We ran DFT-HSE06 on monoclinic CuScTe₂ [C2/m] and found that its computed electronic band gap is 0.73 eV.
When monoclinic Li₃Sc(BO₃)₂ [P2₁/c] is calculated with DFT-HSE06, the computed electronic band gap is 6.70 eV.
When orthorhombic Cs₂NaGaP₂ [Ibam] (start: r²SCAN) is calculated with GW (G0W0 from r²SCAN), the computed electronic band gap is 2.46 eV.
When cubic MnNi₇ [Fm3̄m] is calculated with DFT-PBEsol, the computed electronic band gap is 0.00 eV.
When Cu2CdSiTeSe3 [Cm] is calculated with DD-r²SCANH with spin-orbit coupling, the computed electronic band gap is 1.31 eV.
We ran DFT-HSE06 on CaTiO3 [R-3] and found that its computed electronic band gap is 5.47 eV. In experiments on CaTiO3 (Pnma), the band gap is 3.62 eV.
We ran r²SCAN0 on orthorhombic Sr₂₃CaZr₄O₃₂ [Cmmm] and found that its computed electronic band gap is 6.36 eV.
When monoclinic Ba₈Nb₁₅SbO₄₈ [Cm] is calculated with r²SCANh, the computed electronic band gap is 3.57 eV.